{"formula": "Cl-for-O substitution in amorphous In-Ga oxide with 1 In to every 2 Ga", "case": "site: O, original coordination: 4 Ga (1.88, 1.94, 2.03, 2.07 Å)", "xc": "HSE06 (relaxed in HSE06)", "remark": "a learned potential made the glass; not checked against measurements; one site in one model; includes a lasting rearrangement of the glass", "energy change on filling the oxygen vacancy from ½Cl2 (charge 0 before and +1 after, Fermi level at the conduction band edge, negative if favourable) [eV]": -0.28, "energy change on filling the oxygen vacancy from ½Cl2 (charge +2 before and +1 after, Fermi level at the conduction band edge, negative if favourable) [eV]": -0.63}
{"formula": "unsupported 8-cation-layer HfO2 (110) slab cleaved from the tetragonal P42/nmc phase", "case": "indexing cell: 3.6 × 3.6 × 5.2 Å, surface substitution: O → 2 F, count on each face: 2 per 26 Å² cell", "xc": "r2SCAN+rVV10", "remark": "not checked against measurements; it may have no barrier to the lower form; only metastable; the k-mesh can miss a band edge", "E_vac − E_VBM at the surface with the higher E_vac [eV]": 7.97, "ionisation potential referenced to the lower of the two faces' vacuum levels [eV]": 7.94, "electron affinity (EA) at the higher-vacuum-level face [eV]": 2.94, "electron affinity Eea of the termination with the lower vacuum energy [eV]": 2.91, "computed band gap (counting any surface states) [eV]": 5.0}
{"formula": "the gas-phase dissociation Al(nPr)Cl → Al(nPr) + Cl", "xc": "r2SCAN-D4//ωB97X-D3(BJ)", "remark": "not checked against measurements", "bond dissociation energy (BDE) at 0 K [eV]": 4.03}
{"formula": "gaseous ScHEt2", "case": "name: diethylhydridoscandium", "xc": "binary-encounter-Bethe (BEB) theory on Hartree-Fock orbitals with an ωB97M-V threshold", "remark": "not checked against measurements; Hartree-Fock's electronic state may differ from DFT's", "σ_ion (total, electron impact, 70 eV) [Å²]": 15.7, "σ_ion (total, electron impact, 100 eV) [Å²]": 15.1, "σ_ion (total, electron impact, 200 eV) [Å²]": 11.8, "σ_ion (total, electron impact, 500 eV) [Å²]": 6.85, "σ_ion (total, electron impact, 1000 eV) [Å²]": 4.14}